Computed values

compound, symmetry, case, theory, remark, surface energy γ [J/m²]
Sn4CdTe5 (110) surface, "I4, no. 79", film thickness 13.9 Å, PBEsol, -, 0.33
Co4ZnGa3, R-3m, "(10-10) surface, 3.5 Å film", HSE06, doubtful: it includes the strain energy of another functional's geometry, 1.11
CsLiZrF6, P312, "(11-20) surface, 5.5 Å film", PET-MAD-S 1.6 (machine-learned potential), -, 0.24
Zr5Ti4Ir4, I4/m, "(110) surface, 22.4 Å film", LDA, doubtful: it includes the strain energy of another functional's geometry, 2.59
ZnHgBeS3 (100) surface, "Imm2, no. 44", film thickness 7.4 Å, r2SCAN+SOC, -, 0.40
CuZrSi2 (100) surface, "P4/nmm, no. 129", film thickness 5.5 Å, r2SCAN, doubtful: it includes the strain energy of another functional's geometry, 2.03
Sn6InNi4 (001) surface, "I-42m, no. 121", film thickness 9.4 Å, optB86b-vdW, doubtful: it includes the strain energy of another functional's geometry, 0.73
Cu2HgGeS3Se, Cm, "(010) surface, 7.8 Å film", HISS, doubtful: it includes the strain energy of another functional's geometry, 0.43